Calculated properties

AuAsO<sub>2</sub> in C2
functional: r²SCAN+rVV10
ω<sub>max</sub>: 887 cm^-1
highest long-wavelength LO phonon frequency ω<sub>LO</sub>: 887 cm^-1
DOS-weighted average phonon frequency ω<sub>av</sub>: 323 cm^-1
Debye temperature from the mean lattice vibrational frequency: 619 K
width of the largest phonon bandgap: 109 cm^-1
zero-point energy (ZPE): 60.0 meV/atom

NiPdS4 in C2/c
functional: r²SCAN+rVV10
remark: may be too low, without LO-TO splitting
ω<sub>max</sub>: 487 cm^-1